According to DFT-r2SCAN, BeNa2Si5O12 (C2221) has a net moment of 0.00 μB/atom.
According to r2SCAN+U+rVV10, MnHg2Cs3Cl9 (R-3m) has a volume of 29.4 Å³/atom.
According to r2SCAN+rVV10, Rb4BaS3 (Cmcm) has a density of 2.50 g/cm³, an energy above competing phases of 161 meV/atom and a cohesive energy of 3.22 eV/atom.
At the r2SCAN+U, quasi-harmonic to first order level, Al8Mn3O18 (R-3) shows a mean linear thermal expansion at 300 K by r2SCAN+U of 5.6 10⁻⁶/K, a mean linear thermal expansion from 300 to 1000 K by r2SCAN+U of 7.6 10⁻⁶/K, a mean Grüneisen parameter at 300 K by r2SCAN+U of 1.30 and a thermal pressure coefficient at 300 K by r2SCAN+U of 4.04 MPa/K.
According to r2SCAN+U+rVV10, Na2MnO4 (sodium manganate(VI)) (Cmcm) (remark: the magnetic order is undecided) has a net moment of 0.14 μB/atom.
According to DFT-r2SCAN, BeIrLu (Imm2) has a density of 13.02 g/cm³, an energy above competing phases of 39 meV/atom, a cohesive energy of 5.81 eV/atom and a states at Fermi level of 0.49 per eV per atom.
According to DFT-r2SCAN, Mg2P2O7·2H2O (P1) has a calculated band gap of 6.17 eV.
At the DFT-r2SCAN level, YLi2NaP2 (P-3m1) shows a calculated band gap of 0.81 eV.